Computed values

With DFT-PBE, we obtain for ordered HgS0.2Te0.8 (space group R3m, No. 160) (remark: doubtful) an electronic DOS in a window of about ±0.2 eV centered on the Fermi energy of 0.055 states/eV per atom. Calculations on MgGe2O5 (space group P-1, No. 2) with DFT-PBEsol (remark: doubtful) yield a direction-averaged hole mass mh (harmonic mean) of 2.845 m_0. Calculations on TaMoSe4 (space group P-6m2) (+1% biaxial strain in the (0001) plane) with DFT (LDA) yield a calculated E_gap of 0.0 eV. Calculations on Y3AlO6 (space group R3) with MACE-MPA-0 (machine-learned potential) yield a bulk modulus of 151 GPa. Calculations on TbYNi4 (space group F-43m, No. 216) (biaxially strained by -2% in the (001) plane) with DFT-PBEsol yield a net magnetic moment μ of 1.0 μB/atom. Calculations on LiCu6Cd (space group P4/mmm, No. 123) with LAK yield an electronic DOS in a window of about ±0.2 eV centered on the Fermi energy of 0.295 states/eV per atom. Calculations on RbAlPBr (space group Cc) with PBE+D3(BJ) yield a CBM effective mass of 0.30 m_0. Calculations on ordered TiCoGe0.5Si0.5 (space group P-6, No. 174) with DFT-r2SCAN yield a calculated E_gap of 0.0 eV.